Computed values

With LDA, we obtain for Al₂BaS₂Se₂ (space group Cccm) (remark: doubtful: it includes the strain energy of another functional's geometry) a ΔEf of -1.44 eV per atom.